We ran DFT (r2SCAN) on AlSb (F-43m) with C on 6.25% of the Sb sites (1.1×10²¹ cm⁻³) (periodic array of neutral dopants, at the undoped r2SCAN+rVV10 lattice, no spin-orbit coupling) (remark: not checked against measurements) and found that its VBM shift upon doping, with host-core alignment is 0.097 eV, its unfolded spectral weight of the valence band maximum is 91 %, its C share of the VB edge is 1.8 %, its EC(doped) − EC(undoped) with the host cores aligned is -0.021 eV, its CBM spectral weight is 83 % and its C-projected weight of the conduction-band edge is 4.3 %. We ran DFT (r2SCAN) on La on Ru's site in amorphous Ru70Ta30 (mean over sites) (remark: a learned potential made the glass) and found that its Bader charge on the La atom is 0.99 e, its atomic volume of La from Bader analysis is 17.6 Å3, its magnetic moment of La is 0 μ_B and its shortest La–X distance (X = any atom) is 2.59 Å. We ran DFT (r2SCAN) on Sc-site Sr in monoclinic Al7 N8 Sc1 (Cm) (alloy with an ordered atomic arrangement) (remark: this charge state isn't settled) and found that its Sr–N nearest-neighbour bond length for charge +2 is 2.29 Å and its off-centre displacement of the Sr atom at charge +2 is 0.07 Å. We ran DFT (r2SCAN) on O on the C sublattice at the Si-terminated core of the Frank partial dislocation of vacancy character in hexagonal SiC (carborundum) (P63mc) (4H, 1/4[0001] Burgers vector, ⟨11-20⟩ line, (0001) fault, lowest core configuration found, one defect per 12.3 Å of dislocation line) (remark: this method missed its lab check in Si) and found that its segregation energy to the dislocation with EF at VBM + 0.57 eV, sign chosen so that positive means attraction is 0.81 eV and its segregation energy to the dislocation with EF at VBM + 1.74 eV, sign chosen so that positive means attraction is 2.62 eV. We ran r²SCAN+rVV10 on rescaled r²SCAN geometries on I trapped at a vacancy of Si in RuSi (Pm-3m) (I next to 8 Ru and 6 Si, including the vacancy's formation, I taken from HI with release of H2, removed Si referred to the pure element) (remark: not checked against measurements) and found that its solution energy without ZPE correction is 6.34 eV and its ΔE_sol (with r2SCAN ZPE correction) is 6.36 eV. We ran binary-encounter-Bethe (BEB) theory on Hartree-Fock orbitals with an ωB97M-V threshold on gaseous Ni(CO)3 (name: tricarbonylnickel) (remark: not checked against measurements; its ionization threshold is unsure) and found that its rate coefficient for ionization by electron impact (Maxwell–Boltzmann distribution, k_BT_e = 2 eV) is 1.9e-16 m³/s, its rate coefficient for ionization by electron impact (Maxwell–Boltzmann distribution, k_BT_e = 3 eV) is 1.3e-15 m³/s and its rate coefficient for ionization by electron impact (Maxwell–Boltzmann distribution, k_BT_e = 5 eV) is 8.9e-15 m³/s. We ran DD-r²SCAN on a defect pair of O-site F and Mg-site Li in rock-salt magnesia (most favourable atomic arrangement for each defect charge) (remark: not checked against measurements) and found that its P_min (q = 0), lowest principal value of the elastic dipole tensor Pij (P > 0 for expansion) is -0.5 eV, its intermediate eigenvalue of the elastic dipole tensor in charge state 0 (positive for lattice expansion) is 0.3 eV and its largest principal value of the elastic dipole tensor in charge state 0 (positive for lattice expansion) is 0.3 eV. We ran RPBE//rev-vdW-DF2 on the reaction Rh(MeCp)(chd)(g) + 12 O2(g) → Rh(s) + 12 CO2(g) + 15/2 H2(g) (chd: 1,3-cyclohexadiene) (remark: this method missed its lab check, putting depositions too far uphill) and found that its electronic energy change of the reaction, ΔE is -47.02 eV, its reaction free energy ΔG(T = 200 °C, pi = 1 bar for each gas) is -51.50 eV, its reaction free energy ΔG(T = 300 °C, pi = 1 bar for each gas) is -52.22 eV and its reaction free energy ΔG(T = 400 °C, pi = 1 bar for each gas) is -52.97 eV. When the activated complex through which Ti(CH3)Br3 and Al(CH3)3 exchange ligands in the gas phase to form Ti(CH3)2Br2 and Al(CH3)2Br (step 1 of the 2-step path with 2S+1 = 1) is calculated with ωB97X-D3(BJ), the Al-Br bond distance (bond that forms during the reaction) is 2.64 Å and the Mayer bond order (MBO) of the Al–Br bond created during the reaction is 0.30. We ran BEEF-vdW on rev-vdW-DF2 geometries on an ordered monolayer of the thiol C10H5F17S (R-SH → RS* + ½ H2, R = 1H,1H,2H,2H-perfluorodecyl) on bare Re(0001) (2.54 molecules per nm², 1 per cell) (remark: this kind of calculation missed its lab check; such changes were mostly too negative) and found that its ΔΦ is -0.61 eV. We ran HSE06 on r²SCAN geometries on a Zn atom (bonded to 4 O at 1.94 to 2.10 Å) in amorphous In-Ga-Zn oxide (In:Ga:Zn = 1:4:1) (defect-free, quenched sample 8) (remark: such values missed their lab check; a learned potential made the glass) and found that its ⁶⁷Zn quadrupolar coupling constant C_Q is 22.4 MHz. We ran rev-vdW-DF2 on MoCl4 adsorbed on (112)-oriented, Si-terminated tetragonal MoSi2 after prior adsorption of 8.1 Cl atoms/nm² (surface cell area 1.24 nm²) (remark: this method missed its lab check on clean surfaces; the surface itself rearranges; it may split as it lands; the layer has a lower arrangement that the search missed; may include a further rebuilding of the surface; it binds differently on the clean surface) and found that its adsorption energy relative to that on the clean surface (positive = destabilized) is 2.30 eV.